## pyrite-type SiN2, (110)-oriented surface, 6.3 Å film
PBEsol results
E_surf: 4.57 J/m2